First-principles data

When intermetallic V₂Rh₃ (space group Immm) (pressure: 8 GPa) is calculated with r²SCAN, the longest V bond length in the first coordination shell is 2.897 angstrom and the volumetric strain is -2.934 %.
We ran r²SCAN on intermetallic Ti₃CoIr₂Al₆ (space group Cmmm) (pressure: 20 GPa) and found that its lattice constant a is 3.963 angstrom, its b is 11.88 angstrom, its lattice constant c is 6.654 angstrom, its calculated density is 7.938 g/cm3, its mean distance to the closest neighbouring atom is 2.506 angstrom and its minimum first-shell distance around Ir is 2.451 angstrom.